Calculated properties

palladium monosilicide (space group #62), suspended 0.87 nm diameter [010]-oriented nanowire, 14 atoms per repeat, as Pd7Si7 / PBEsol on rescaled r2SCAN geometries (remark: this method missed its lab check on elements' work functions) / workfunction ϕ: 4.59 eV
bare Si(001)-2×1, band of the wag of GeH2 bonded to two Ge (one mode per cell) at the reacting site after the step Ge2H6(g) → Ge2H5* + H* (at the two atoms of one dimer (bare Ge and bare Ge)), 2.4 nm² cell / rev-vdW-DF2 (remark: the product may have lower forms) / band position (harmonic approximation): 546 cm⁻¹
wurtzite GaN (space group P63mc), Mg on Ga's site next to interstitial F, charge -1, spin 1/2, about Cs symmetry, nucleus: Ga with 4 N at 1.95 to 1.96 Å, 2.7 Å from the atom with the most spin / DFT-HSE06 (remark: the isotropic part lacks core polarization) / isotropic hf interaction constant a of ⁶⁹Ga: -24.7 MHz / dipolar hyperfine coupling T(⁶⁹Ga) (A∥ = A_iso + 2T): 0.72 MHz
amorphous In-Ga mixed oxide with a molar In-to-Ga ratio of 1:2, O atom (bonded to 1 In and 2 Ga; 2.85 Å from the defect) at interstitial H (charge -1; as H on metal; nearest metals Ga at 1.5 Å, Ga at 2.8 Å, Ga at 3.0 Å, Ga at 3.3 Å and In at 3.4 Å) / LAK on r2SCAN geometries (remark: such values missed their lab check; a learned potential made the glass; usually not the lowest form at this charge) / ¹⁷O quadrupolar coupling constant C_Q: 4.58 MHz
gaseous c-C4F7, name: heptafluorocyclobutyl radical / binary-encounter-Bethe (BEB) theory on G0W0 levels//ωB97X-D3(BJ) (remark: not checked against measurements) / k_ion (Maxwellian electrons, kBT = 2 eV): 5.2e-17 m³/s / k_ion (Maxwellian electrons, kBT = 3 eV): 6.7e-16 m³/s / k_ion (Maxwellian electrons, kBT = 5 eV): 6.9e-15 m³/s / k_ion (Maxwellian electrons, kBT = 10 eV): 5.5e-14 m³/s
one Zn adatom at the triangular-microfaceted B step of the Pd(111) surface / transition-state theory on r2SCAN+rVV10 with PBEsol's prefactor (remark: this method missed its lab check on barriers; the slab's magnetism may be an artefact) / intralayer hop rate per path on the terrace, 25 °C: 1.1e+10 s⁻¹ / intralayer hop rate per path on the terrace, 100 °C: 3.3e+10 s⁻¹
interfacial Pd at coincident Cu(111)/3C-SiC(-1-1-1) (C-terminated), one solute atom per 0.72 nm², matched at 13:9 surface cells, rotated by 13.9°, SiC strained by -1.4% and -1.4% / DFT-r2SCAN (remark: this method missed its lab check; an idealized interface, with no sites tried inside the SiC; includes a transfer of charge that parted faces wouldn't have) / Rice-Wang change in work of separation per solute atom, solute on the SiC fracture surface (negative if embrittling): 0.89 eV / change in ideal work of separation per unit area on solute segregation, solute remaining on the SiC surface: 0.20 J/m²
4H-carborundum, oxygen at an interstitial site complexed with scandium substituting for silicon, 4H polytype, charge 0, spin 1/2, on the quasi-cubic site of Si, about Cs symmetry, nucleus: Si with 4 C at 1.84 to 1.93 Å, 4.8 Å from the atom with the most spin / r2SCAN on HSE06 geometries (remark: the isotropic part lacks core polarization) / A_iso(²⁹Si): -8.74 MHz / anisotropic ²⁹Si hyperfine constant b (A∥ = a + 2b): -1.70 MHz
gaseous AlCl2(SH), name: dichloro(sulfanyl)aluminium / G0W0@ωB97X-D3(BJ)//ωB97X-D3(BJ) / BE of occupied level 1 (levels counted from the highest, degeneracies grouped): 10.7 eV
SiI2(ads) on HfSi(210) (Si-term., b < c < a) / optB88-vdW//rev-vdW-DF2 (remark: the same calculation in rev-vdW-DF2 missed its lab check) / ΔE_ads (negative for stable adsorption): -3.18 eV / formation energy taking HI(g), SiH4(g) and H2(g) as reference states: -3.30 eV
NH3* on Rh(100) / optB88-vdW//rev-vdW-DF2 (remark: the same calculation in rev-vdW-DF2 missed its lab check on binding energies) / adsorption Gibbs free energy ΔG_ads(T, p) at T = 200 °C and p = 10 Pa, harmonic approximation: -0.07 eV / adsorption Gibbs free energy ΔG_ads(T, p) at T = 300 °C and p = 10 Pa, harmonic approximation: 0.14 eV / adsorption Gibbs free energy ΔG_ads(T, p) at T = 400 °C and p = 10 Pa, harmonic approximation: 0.35 eV
HfO2 on InGaZn4O7 (both amorphous), O atom (bonded to 1 H at 0.99 Å, 1 Zn at 2.01 Å and 1 In at 2.10 Å; bonded to the added H; 5.0 Å into the amorphous InGaZn4O7 from the interface) at Hf on Zn's site with added H (charge +3; 3.5 Å into the amorphous InGaZn4O7 from the interface) in a stack / HSE06 ΔSCF (remark: atoms' shifts narrowly missed their lab check; one small model of the interface; includes a wider rearrangement of the stack) / O 1s binding energy shift relative to the average inside the defect-free amorphous InGaZn4O7: 1.31 eV
amorphous SrTiO3, reaction Ti-O + HCl → Ti-Cl + H-O of one molecule with one Ti-O bond, at one 1.8 Å bond picked for a low transition state, with the attacked Ti bonded to 5 O, and the leaving O to 2 Ti and 1 Sr at angles of 95° and 143° to the bond / r2SCAN+rVV10 (remark: this method missed its lab check on reaction energies; a learned potential made the glass; other bonds change too; the search is unsure in glasses with a metal; the molecule falls apart with no barrier; the attacked bond doesn't fully break) / ΔrE relative to the infinitely separated molecule and glass, negative if exoergic: -1.37 eV
nickel monoaluminide (space group #221), under a constant hydrostatic tension of 2 GPa, in tension along [100], other stresses relaxed, stress and strain counted from the hydrostatic state / RPBE / true stress in tension at 1% strain: 0.84 GPa / true stress in tension at 2.5% strain: 1.88 GPa / true stress in tension at 5% strain: 3.31 GPa / true stress in tension at 7.5% strain: 4.52 GPa / true stress in tension at 10% strain: 5.55 GPa / true stress in tension at 12.5% strain: 6.52 GPa
the transition state in the aqueous cleavage of the Si-O bond of Si(CH3)2-O in the ring Si(CH3)2O(SiH2O)2 (a cluster model of a low-k organosilicate) by HF with H3O⁺, 3 further explicit waters, etchant at 1 mol/L, its parts already together, direct path with no adduct; at this point: Si-F forms, Si-O breaks and 3 H transfers / ωB97M-V/SMD//B3LYP-D4 / WBI(Si–O_leaving): 0.41 / IAO charge on the central Si atom: 1.68 e / IAO atomic charge on the departing O atom: -0.96 e / Wiberg index of the developing Si···F bond: 0.35
Co_4/α-cristobalite SiO2(101), Cl coverage 4.9 per nm² / r2SCAN+rVV10 (remark: this method missed its lab check; reactions weren't searched for, so a lower one may exist) / energy difference E(surface bonds broken) − E(lowest intact form): -3.66 eV
gaseous MnCp(C2Me2)(CO)⁻, quartet, anion of: (2-butyne)(carbonyl)(cyclopentadienyl)manganese / ωB97X-D3(BJ) (remark: a ground state's spin is unsure) / Hirshfeld charge on Mn: 0.16 e / Cp ligand charge (Hirshfeld): -0.51 e / Hirshfeld charge on the 2-butyne ligand: -0.38 e / net Hirshfeld charge on coordinated CO: -0.27 e / Hirshfeld spin population ρ_spin(Mn): 3.19 / Hirshfeld spin population ρs(Cp): 0.18
additional lanthanum atom in the amorphous TiN matrix, relaxed from the largest voids, mean over sites / RPBE on r2SCAN geometries (remark: the same calculation in r2SCAN missed its lab check; a learned potential made the glass; an estimate, as the glass settled further at some sites; single hops understate the barrier to diffusion) / E_sol at the TS of the minimum-barrier hop (vs. bulk La): 2.78 eV
RuSi (space group Pm-3m), in uniaxial strain normal to (100), lateral lattice held / DFT-r2SCAN (remark: run without spin, though a magnetic state lies lower at the highest stress; past the first instability in r2SCAN) / effective elastic modulus of the slowest sound wave at tensile strain ε = 12%: 0.8 GPa / effective elastic modulus of the slowest sound wave at tensile strain ε = 21%: -29.5 GPa / effective elastic modulus of the slowest sound wave at tensile strain ε = 33%: -56.5 GPa
surface-hydroxylated m-HfO2(-111) (2.3 OH_t and 2.3 OH_br per nm²), Cl atom (in Cl5W; bonded to W, and to Hf of the surface) of reacted WCl6 (split into Cl5W (on Hf and O) and Cl (on Hf)), coverage 0.76 per nm² / r2SCAN+rVV10 (remark: other products may be lower) / d(Cl–W): 2.50 Å / chlorine–hafnium bond distance to the surface: 2.78 Å / height z (z = 0 at the top heavy atom of the adsorbate-free surface): 1.0 Å
A-lanthanum sesquioxide, hydrogen at an interstitial site complexed with hafnium substituting for lanthanum, charge -1, spin 1/2, about Cs symmetry, nucleus: La with 7 O at 2.34 to 2.76 Å, 3.75 Å from the atom with the most spin / PBEsol on HSE06 geometries (remark: hardly checked against measurements for such a metal; a lower, rearranged state exists; the cell is far too small for this state; the orbital term is left out, and may be large; the isotropic part lacks core polarization) / ¹³⁹La isotropic hyperfine coupling constant: 20.6 MHz / ¹³⁹La dipolar hyperfine term A_dip (A∥ = A_iso + 2A_dip): 5.95 MHz
bare NiSi(010), in the setting Pnma, whose b is the shortest axis, C atom (bonded to 2 H, C and Zn) of intact adsorbed ZnEt2, coverage 0.44 per nm² / PBEsol ΔSCF on r2SCAN+rVV10 geometries (remark: its lab check passed, but had no case like this; the thin slab distorts; the surface is metastable, as it has a lower form; at best metastable, as a reacted form is lower) / EB(C 1s) (EF = 0, calibrated to one experimental line): 283.33 eV
amorphous indium gallium zinc oxide with an atomic ratio of In:Ga:Zn = 1:3:6, O atom (neighbours Ga at 1.89 Å (which has 5 O), Zn at 1.95 Å (4 O), Zn at 2.12 Å (4 O), Ga at 2.17 Å (4 O); 2.84 Å from the defect) at an O vacancy with one H 2.4 Å away (charge 0; as H on metal; the missing O was bonded to 1 Ga and 2 Zn; the metals nearest to the vacant site are Zn at 1.6 Å, Ga at 1.8 Å, Ga at 2.7 Å, Zn at 2.9 Å and Zn at 3.4 Å) / HSE06 on r2SCAN geometries (remark: a learned potential made the glass; this form is never the stable one in HSE06) / spin-up minus spin-down s-electron count in the atomic PAW sphere: 0.007 electrons / p-orbital spin population in the atom's PAW sphere: 0.064 electrons
heavily doped InGaZnO4 (R3m) in which 1.4×10²¹ lutetium atoms per cm³ replace 11.1% of the gallium atoms, crystal with Ga and Zn in separate layers, periodic array of neutral dopants, at the undoped r2SCAN lattice, no spin-orbit coupling / DFT-r2SCAN (remark: not checked against measurements) / zone-folding-corrected conduction-band group velocity relative to the undoped band's, at the Fermi level that one electron per dopant would give: 1 / unfolded conduction band (CB) weight at the Fermi level for an electron density equal to the dopant density: 97 % / projection of the conduction band onto Lu atoms at the Fermi energy for one electron per dopant atom: 1.1 % / wavefunction weight of the undoped conduction band on the replaced atom, at the nominal Fermi level for one electron per impurity atom: 1.8 %
monoclinic (P21/c) HfO2 with Al on 3.12% of the cation sites and V on 3.12% of the cation sites, stress-free, one quasi-random Hf30AlVO64 cell / HSE06 on r2SCAN+rVV10 geometries (remark: not checked against measurements) / highest occupied level relative to that of the polar Pca2_1 phase, aligned at the anions: 0.05 eV / anion-aligned conduction band edge, with the polar Pca21 phase's conduction band edge as zero: 0.04 eV
clean, distorted cubic TaN(100) surface, surface Ta atom (bonded to 5 N, and to O of the adsorbate; 0.4 Å below the adsorbate-free surface's top heavy atom) beside intact adsorbed acetone, coverage 0.65 per nm² / r2SCAN on r2SCAN+rVV10 geometries (remark: the thin slab distorts; the surface is metastable, as it has a lower form) / ground-state partial charge on Ta from Bader analysis: 2.16 e / QTAIM charge of Ta in the presence of the core hole, including the hole's charge: 1.70 e
AlAs (space group F-43m), Fe on Al's site at the As core of the 30° Shockley partial, Burgers vector 1/6⟨112⟩, line along ⟨110⟩, glide plane (111), core structure: glide set, with its core atoms paired along the line, one defect per 16.1 Å of line / DFT-r2SCAN (remark: not checked against measurements) / bulk defect level (0/-1) above Ev: 0.98 eV
amorphous indium gallium zinc oxide with an atomic ratio of In:Ga:Zn = 3:2:1, O atom (bonded to 2 In and 1 Ga; to 2 In and 2 Ga without the defect; 3.37 Å from the defect) at interstitial H (charge -1; as a hydroxyl; nearest metals Ga at 2.4 Å, In at 2.8 Å, In at 3.0 Å, In at 3.2 Å and Ga at 3.2 Å) / LAK on r2SCAN geometries (remark: such values missed their lab check; a learned potential made the glass; it may ionize in a larger cell; metals trap two of the electrons, and in HSE06 such forms are almost never as stable as charge +1; includes a lasting rearrangement of the glass) / ¹⁷O quadrupolar coupling constant C_Q: -4.67 MHz
reaction MoHCp(CO)3* + O* → MoH(CO)3* + cyclo[CH(O)CHCHCHCH]* on Mo(110) precovered with 11.4 O per nm², 1.75 nm² cell / rev-vdW-DF2 (remark: this method missed its lab check on clean surfaces' barriers; the layer has a lower arrangement that the search missed; the barrier may be far too high, as the path may not begin at the reactant's lowest pose; only an estimate, as no saddle converged; the clean surface's cell may differ in width; the clean surface's value is doubtful) / TS energy shift, covered minus clean surface, gas-referenced: 3.99 eV
tetragonal barium metatitanate (space group #99), manganese substituting for titanium / DFT-HSE06 (remark: the perfect host is probably unstable at 0 K; a charge may not be stable; a further charge may be stable; this method missed its lab check) / q_min (lowest stable charge state): -3 e
boron nitride (space group #216), knocked-on nitrogen atom, bonded to 4 B, 184-atom cell at 0 K, kicked about 3° off [-1-1-1], 3° from pointing at a bonded neighbour, on a line that passes 0.1 Å from the B atom 1.6 Å ahead, one trajectory after a recoil of 97.2 eV / DFT-r2SCAN (remark: not checked against measurements) / highest potential energy of any trajectory frame, referenced to the ideal crystal: 67.20 eV
wurtzite AlN (space group P63mc), Li on Al's site next to O on N's site, charge 0, spin 1/2, about Cs symmetry, nucleus: O with 3 Al at 1.86 to 1.88 Å and 1 Li at 2.03 Å, part of the defect, 3.42 Å from the atom with the most spin / PBEsol on HSE06 geometries / isotropic ¹⁷O hyperfine constant A_iso: 0.20 MHz / anisotropic part b of the ¹⁷O hyperfine interaction (A∥ = a_iso + 2b): -0.48 MHz / oxygen-17 quadrupole coupling constant (QCC): 2.41 MHz / Voronoi spin population of the atom: 0.002 electrons